Task: estimate the r2SCAN+rVV10 result for TiI4 adsorbed on bare Cu(111) (0.88 nm² cell).
Answer: supercell dipole moment change due to adsorption, positive when the positive end points to the vacuum 0.27 e Å, work function change upon adsorption -0.53 eV, adsorption-energy ZPE correction -0.01 eV and harmonic ΔS of adsorption at 250 °C and 1 bar -176 J/(mol K)

Task: estimate the r2SCAN+rVV10 result for H2 adsorbed on a full inhibitor layer of hexafluoroacetylacetone (enol) (bound by Hhfac → C5HO2F6* + ½ H2; 2.8 per nm²) on bare TiN(100) slab (supercell area of 1.78 nm²).
Answer: supercell dipole moment change due to adsorption, positive when the positive end points to the vacuum -0.01 e Å, work function change upon adsorption 0.00 eV, adsorption-energy ZPE correction 0.14 eV and harmonic ΔS of adsorption at 250 °C and 1 bar -105 J/(mol K)